Simulation summary

compound, symmetry, method, result
Y3Cu4Zn4, Immm, r²SCAN, partial DOS of Y 4d states at EF per eV and Y atom 1.13; partial DOS of Cu 3d states at EF per eV and Cu atom 0.089; partial DOS of Zn 3d states at EF per eV and Zn atom 0.011
La3Pd2Ge7, P2/m, r²SCAN, partial DOS of La 5d states at EF per eV and La atom 0.39; partial DOS of La 4f states at EF per eV and La atom 0.089; partial DOS of Pd 4d states at EF per eV and Pd atom 0.16; partial DOS of Ge 4s states at EF per eV and Ge atom 0.043; partial DOS of Ge 4p states at EF per eV and Ge atom 0.27
Ca₂Pt₄Ga₃, Cmce, r²SCAN, partial DOS of Ca 3d states at EF per eV and Ca atom 0.24; partial DOS of Pt 5d states at EF per eV and Pt atom 0.19; partial DOS of Ga 4s states at EF per eV and Ga atom 0.066; partial DOS of Ga 4p states at EF per eV and Ga atom 0.34
MnPd₅Al, P4/mmm, r²SCAN, partial DOS of Mn 3d states at EF per eV and Mn atom 0.23; partial DOS of Pd 4d states at EF per eV and Pd atom 0.29; partial DOS of Al 3p states at EF per eV and Al atom 0.29
Ti2Mn2Fe2GeSi, P-4m2, r²SCAN, partial DOS of Ti 3d states at EF per eV and Ti atom 0.46; partial DOS of Mn 3d states at EF per eV and Mn atom 0.66; partial DOS of Fe 3d states at EF per eV and Fe atom 0.63; partial DOS of Ge 4s states at EF per eV and Ge atom 0.028; partial DOS of Ge 4p states at EF per eV and Ge atom 0.14; partial DOS of Si 3p states at EF per eV and Si atom 0.19
Mg₆PtBi₂, P6̄2m, r²SCAN, partial DOS of Pt 5d states at EF per eV and Pt atom 0.087; partial DOS of Bi 6s states at EF per eV and Bi atom 0.011; partial DOS of Bi 6p states at EF per eV and Bi atom 0.85
Ni15PtZn4, P4/mmm, r²SCAN, partial DOS of Ni 3d states at EF per eV and Ni atom 0.81; partial DOS of Pt 5d states at EF per eV and Pt atom 0.78; partial DOS of Zn 3d states at EF per eV and Zn atom 0.021
La₂RhPt₃Sn₄, P4̄m2, r²SCAN, partial DOS of La 5d states at EF per eV and La atom 0.72; partial DOS of La 4f states at EF per eV and La atom 0.089; partial DOS of Rh 4d states at EF per eV and Rh atom 1.10; partial DOS of Pt 5d states at EF per eV and Pt atom 0.29; partial DOS of Sn 5s states at EF per eV and Sn atom 0.030; partial DOS of Sn 5p states at EF per eV and Sn atom 0.37
YSc4In15, P4/mmm, r²SCAN, partial DOS of Y 4d states at EF per eV and Y atom 0.51; partial DOS of Sc 3d states at EF per eV and Sc atom 0.70; partial DOS of In 5s states at EF per eV and In atom 0.12; partial DOS of In 5p states at EF per eV and In atom 0.24
ScAgBi₂, P4/nmm, r²SCAN+rVV10, partial DOS of Sc 3d states at EF per eV and Sc atom 0.39; partial DOS of Ag 4d states at EF per eV and Ag atom 0.040; partial DOS of Bi 6s states at EF per eV and Bi atom 0.023; partial DOS of Bi 6p states at EF per eV and Bi atom 0.32
Sr₁₀In₂N₃, C2/m, r²SCAN+rVV10, partial DOS of Sr 4d states at EF per eV and Sr atom 0.049; partial DOS of In 5s states at EF per eV and In atom 0.002; partial DOS of In 5p states at EF per eV and In atom 0.19; partial DOS of N 2p states at EF per eV and N atom 0.008
Y₅Si₃C, P6₃/mcm, r²SCAN, partial DOS of Y 4d states at EF per eV and Y atom 0.67; partial DOS of Si 3p states at EF per eV and Si atom 0.65; partial DOS of C 2p states at EF per eV and C atom 0.78
BaAg₆Si₂, P4/mmm, r²SCAN, partial DOS of Ba 5d states at EF per eV and Ba atom 0.36; partial DOS of Ag 4d states at EF per eV and Ag atom 0.046; partial DOS of Si 3p states at EF per eV and Si atom 0.40
Ra₂CaPaO₆, C2/m, r²SCAN, partial DOS of Ra 6d states at EF per eV and Ra atom 0.042; partial DOS of Ca 3d states at EF per eV and Ca atom 0.11; partial DOS of Pa 6d states at EF per eV and Pa atom 0.004; partial DOS of Pa 5f states at EF per eV and Pa atom 0.29; partial DOS of O 2p states at EF per eV and O atom 0.79
PdSnSb, F-43m, r²SCAN, partial DOS of Pd 4d states at EF per eV and Pd atom 0.28; partial DOS of Sn 5s states at EF per eV and Sn atom 0.21; partial DOS of Sn 5p states at EF per eV and Sn atom 0.42; partial DOS of Sb 5s states at EF per eV and Sb atom 0.13; partial DOS of Sb 5p states at EF per eV and Sb atom 0.58
Sc2MgCrC, P4/mmm, r²SCAN, partial DOS of Sc 3d states at EF per eV and Sc atom 0.46; partial DOS of Cr 3d states at EF per eV and Cr atom 0.33; partial DOS of C 2p states at EF per eV and C atom 0.037
CaAu₆Zn₂, P6/mmm, r²SCAN, partial DOS of Ca 3d states at EF per eV and Ca atom 0.33; partial DOS of Au 5d states at EF per eV and Au atom 0.083; partial DOS of Zn 3d states at EF per eV and Zn atom 0.007
Ba₄Sn₂O, P2₁/m, r²SCAN, partial DOS of Ba 5d states at EF per eV and Ba atom 0.11; partial DOS of Sn 5s states at EF per eV and Sn atom 0.010; partial DOS of Sn 5p states at EF per eV and Sn atom 0.11; partial DOS of O 2p states at EF per eV and O atom 0.006
PrGa2Al2, I4/mmm, r²SCAN, partial DOS of Pr 5d states at EF per eV and Pr atom 0.69; partial DOS of Ga 4s states at EF per eV and Ga atom 0.099; partial DOS of Ga 4p states at EF per eV and Ga atom 0.32; partial DOS of Al 3p states at EF per eV and Al atom 0.15
Ca₃Ir₂As₄, C2/m, r²SCAN, partial DOS of Ca 3d states at EF per eV and Ca atom 0.20; partial DOS of Ir 5d states at EF per eV and Ir atom 0.53; partial DOS of As 4s states at EF per eV and As atom 0.020; partial DOS of As 4p states at EF per eV and As atom 0.38
Y₅Au₄Al, P4/mmm, r²SCAN, partial DOS of Y 4d states at EF per eV and Y atom 0.65; partial DOS of Au 5d states at EF per eV and Au atom 0.081; partial DOS of Al 3p states at EF per eV and Al atom 0.29
TiV₂Ir₉, P4/mmm, r²SCAN, partial DOS of Ti 3d states at EF per eV and Ti atom 0.20; partial DOS of V 3d states at EF per eV and V atom 0.39; partial DOS of Ir 5d states at EF per eV and Ir atom 0.42
La₂Co₄AlGe₃, P4̄m2, r²SCAN, partial DOS of La 5d states at EF per eV and La atom 0.63; partial DOS of La 4f states at EF per eV and La atom 0.093; partial DOS of Co 3d states at EF per eV and Co atom 0.82; partial DOS of Al 3p states at EF per eV and Al atom 0.46; partial DOS of Ge 4s states at EF per eV and Ge atom 0.028; partial DOS of Ge 4p states at EF per eV and Ge atom 0.29
Zr₆Fe₇, R3̄m, r²SCAN, partial DOS of Zr 4d states at EF per eV and Zr atom 0.63; partial DOS of Fe 3d states at EF per eV and Fe atom 0.41